Computed values

Tl₂Mo₇O₂₂ (C2/c) | r2SCAN | calculated minimum direct energy gap 3.02 eV | calculated band gap in the presence of spin-orbit coupling 2.94 eV
C₁₂H₂₂F₃OP (Cc) | r2SCAN+rVV10 | electron effective mass at 4° from [101] 12 mₑ | electron m* (∥ b) 20 mₑ